Computed values

## hexagonal gallium nitride, Fe_{Ga}–Zn_{Ga} complex, charge 0, spin 2, about C1 symmetry, nucleus: Ga with 4 N at 1.94 to 1.97 Å, 3.2 Å from the atom with the most spin
HSE results
remark: the isotropic part lacks core polarization
gallium-69 hyperfine parameter along the principal axis of weakest coupling: 21.7 MHz
intermediate-magnitude principal value of the ⁶⁹Ga hyperfine tensor: 22.2 MHz
gallium-69 hyperfine parameter along the principal axis of strongest coupling: 27.4 MHz